First-principles data

According to PET-OMat-S (machine-learned potential), HfZr3Zn2In5 [Pm] has a volume of 21 Å³/atom.
At the PET-OMAD-S (machine-learned potential) level, Ru4CuAl5 [P4/mmm] shows a volume of 13 Å³/atom.
According to GAM, AgInSe2O8 [C2/m] has a volume of 16 Å³/atom.
According to SevenNet-0 (machine-learned potential), Ba8Zn3HgAs2P6 [P1] has a volume of 32 Å³/atom.